Simulation summary

| formula | case | functional | remark | result |
|---|---|---|---|---|
| reaction Mo((CH3)3CN)2* → Mo((CH3)3CN)* + (CH3)3CN* on Mo/Si-terminated tetragonal MoSi2(110) | - | optB88-vdW//rev-vdW-DF2 | the same calculation in rev-vdW-DF2 missed its lab check | forward barrier E$_a$,fwd, referenced to the adsorbed reactant 1.39 eV |
| reaction Ni(CH2CHCH2)Cp(g) + 3 CH3CH2OH(g) → Ni(s) + 8/3 CH3CHCH2(g) + 3 CH3CHO(g) | - | optB88-vdW//rev-vdW-DF2 | this method missed its lab check, putting depositions too far uphill | reaction energy from total electronic energies 0.19 eV; reaction Gibbs energy at 200 °C with all gaseous species at partial pressures of 1 bar -1.67 eV; reaction Gibbs energy at 300 °C with all gaseous species at partial pressures of 1 bar -2.00 eV; reaction Gibbs energy at 400 °C with all gaseous species at partial pressures of 1 bar -2.33 eV |
| 4H-SiC | $\mathrm{Be_{Si}}$–$\mathrm{B_{C}}$ center, 4H polytype, charge -2, spin 1/2, on the hexagonal site of Si and the quasi-cubic site of C, about Cs symmetry, nucleus: Si with 3 C at 1.89 to 1.91 Å and 1 B at 1.91 Å, 1.91 Å from the atom with the most spin, mean of 2 alike | DFT-HSE06 | the isotropic part lacks core polarization | isotropic part of the ²⁹Si hyperfine tensor 20.7 MHz; ²⁹Si anisotropic hyperfine parameter b (with A∥ = a + 2b) -1.95 MHz |
| amorphous In-Zn oxide (In:Zn = 1:3) | Zn atom (neighbours O at 1.93, 1.96 and 1.96 Å; H at 1.84 Å; nearest metal In at 3.09 Å; 1.84 Å from the defect) at an O vacancy holding one H (charge +1; as H on metal; the missing O was bonded to 1 In and 3 Zn; nearest metals In at 1.8 Å, Zn at 2.1 Å, Zn at 2.2 Å, Zn at 2.2 Å and In at 3.3 Å) | HSE06 ΔSCF on r2SCAN geometries | not checked against measurements; a learned potential made the glass; without the cell's charged background, about 0.2 eV higher per unit of positive charge | zinc 2p core-level binding energy minus its mean value in the film without defects 0.22 eV |